intermetallic Nb10CoRh (C2/m), -3% biaxial strain in the (100) plane by HSE06 -> density of states within about 0.4 eV of the Fermi energy 0.677 states/eV per atom, ΔE vs. the undeformed cell 25.72 meV per atom, mean in-plane stress σ∥ (positive = tensile) -7.330 GPa
intermetallic Sc3Ir2Sn (P4/mmm) by PBEsol -> density of states within about 0.4 eV of the Fermi energy 0.448 states/eV per atom
zirconium titanium nitride (ZrTi2N3) (P4/nmm) by r2SCAN -> density of states within about 0.4 eV of the Fermi energy 0.391 states/eV per atom
ordered SnSe1.25Te0.75 (P3m1) by r2SCAN+rVV10 (remark: doubtful) -> density of states within about 0.4 eV of the Fermi energy 0.453 states/eV per atom
TaNbAu10 (C2/m) by r2SCAN+D3(BJ)-ATM -> density of states within about 0.4 eV of the Fermi energy 0.646 states/eV per atom, E_mix (ref. NbAu5 and TaAu5, both Cmmm) -0.827 meV per atom
ordered Ca3Mg0.5Cd1.5In (I4mm), on the lattice of Ca6MgCd3Al2 by optB86b-vdW -> density of states within about 0.4 eV of the Fermi energy 0.600 states/eV per atom
ordered LaRuSi0.75Ge0.25 (I4mm) by PBEsol -> density of states within about 0.4 eV of the Fermi energy 0.694 states/eV per atom
intermetallic Zr3Pd5AuAl3 (Imm2) by r2SCAN+SOC -> density of states within about 0.4 eV of the Fermi energy 0.523 states/eV per atom
PdPtAg2 (F222) by HISS -> density of states within about 0.4 eV of the Fermi energy 0.304 states/eV per atom, E_mix (ref. PdAg and PtAg, both I41/amd) 10.77 meV per atom
Li (Im-3m) by HSE12s -> density of states within about 0.4 eV of the Fermi energy 0.427 states/eV per atom
manganese gold sulfide (MnAu3S4) (I-42m) by WC -> density of states within about 0.4 eV of the Fermi energy 0.500 states/eV per atom, spin polarization P close to the Fermi level 42.90 %, highest spin moment of any atom 2.217 Bohr magnetons
ordered Ga2.5Al1.5N3As (P3m1) by WC -> density of states within about 0.4 eV of the Fermi energy 0.141 states/eV per atom
intermetallic RhNiIn2 (P4/mmm) by HSE06 -> density of states within about 0.4 eV of the Fermi energy 0.390 states/eV per atom, highest zone-center phonon frequency of the computed cell 221.5 cm⁻¹
B3P2Bi (P3m1) by HSE06 -> density of states within about 0.4 eV of the Fermi energy 0.055 states/eV per atom
platinum boride (PtB) (C2/m) by r2SCAN+rVV10 -> density of states within about 0.4 eV of the Fermi energy 0.255 states/eV per atom
intermetallic Y4RuCo (I422) by LDA -> density of states within about 0.4 eV of the Fermi energy 1.036 states/eV per atom
ZrClBr2 (Ama2) by r2SCAN+rVV10 -> density of states within about 0.4 eV of the Fermi energy 0.560 states/eV per atom
magnesium gold antimonide (MgAuSb) (F-43m) by PBEsol (remark: doubtful) -> density of states within about 0.4 eV of the Fermi energy 0.172 states/eV per atom
calcium aluminum tin germanide (Ca2Al3SnGe4) (Cm) by PBEsol -> density of states within about 0.4 eV of the Fermi energy 0.224 states/eV per atom, highest zone-center phonon frequency of the computed cell 308.5 cm⁻¹
manganese palladium platinum oxide (MnPdPt2O6) (Cmmm) by PBEsol (remark: not the ground state) -> density of states within about 0.4 eV of the Fermi energy 0.230 states/eV per atom, spin polarization P close to the Fermi level 2.12 %, Hill-averaged shear modulus GH 64.35 GPa, Hill-averaged Young's modulus 175.4 GPa, highest zone-center phonon frequency of the computed cell 697.9 cm⁻¹, highest spin moment of any atom 4.171 Bohr magnetons
rock-salt InAs (Fm-3m) by r2SCAN -> density of states within about 0.4 eV of the Fermi energy 0.492 states/eV per atom, highest zone-center phonon frequency of the computed cell 171.7 cm⁻¹
intermetallic Sc6Co3NiZn2 (I4mm) by r2SCAN -> density of states within about 0.4 eV of the Fermi energy 0.535 states/eV per atom, spin polarization P close to the Fermi level 17.48 %, highest spin moment of any atom 1.385 Bohr magnetons
mercury tin bismuth arsenide (HgSnBiAs) (I2_12_12_1) by r2SCAN -> density of states within about 0.4 eV of the Fermi energy 0.179 states/eV per atom, E_mix (ref. HgSnAs2 and HgSnBi2, both I-42d) 32.45 meV per atom
GaAl5N3As3 (P3m1) by r2SCAN -> density of states within about 0.4 eV of the Fermi energy 0.062 states/eV per atom
Pd2AuSn2 (C2/m) by r2SCAN+SOC -> density of states within about 0.4 eV of the Fermi energy 0.299 states/eV per atom
TaSi5C6 (P3m1) by MS-B86bl -> density of states within about 0.4 eV of the Fermi energy 0.169 states/eV per atom
intermetallic AlAu2Cu9 (P-3m1) by r2SCAN -> density of states within about 0.4 eV of the Fermi energy 0.304 states/eV per atom
cobalt nickel silicide (Co3NiSi8) (Pm-3m), +1.5% biaxial strain in the (110) plane by PBEsol -> density of states within about 0.4 eV of the Fermi energy 0.300 states/eV per atom, ΔE vs. the undeformed cell 5.939 meV per atom, mean in-plane stress σ∥ (positive = tensile) 4.768 GPa
intermetallic Ca4Cd (P-1) by HSE06 -> density of states within about 0.4 eV of the Fermi energy 0.722 states/eV per atom
Co8Al3C (P422) by AM05 -> density of states within about 0.4 eV of the Fermi energy 1.212 states/eV per atom, spin polarization P close to the Fermi level -55.81 %, highest spin moment of any atom 1.027 Bohr magnetons
Ag (Fm-3m) by AM05 -> density of states within about 0.4 eV of the Fermi energy 0.257 states/eV per atom, intraband plasma frequency ωp (isotropic average) 9.294 eV, direction-averaged resistivity scaling figure of merit (ρ0λ) 8.391 10⁻¹⁶ Ω m²; vs expt.: plasma energy 9.2 eV (Drude plasma energy)
intermetallic LiMgSc2Pt2 (P-1) by PBEsol -> density of states within about 0.4 eV of the Fermi energy 0.614 states/eV per atom, highest zone-center phonon frequency of the computed cell 494.0 cm⁻¹, E_mix (ref. MgScPt and LiScPt, both Cmcm) -2.183 meV per atom